{"compound": "IrCrZnO6", "space_group": "P42nm, #102", "method": "r²SCAN", "mean Bader charge (Zn) [e]": 1.46, "mean Bader charge (Cr) [e]": 2.08, "mean Bader charge (Ir) [e]": 2.25, "mean Bader charge (O) [e]": -0.97}
{"compound": "C30H22N2", "space_group": "P-1, #2", "method": "r²SCAN+rVV10", "mean Bader charge (C) [e]": 0.05, "mean Bader charge (H) [e]": 0.05, "mean Bader charge (N) [e]": -1.35}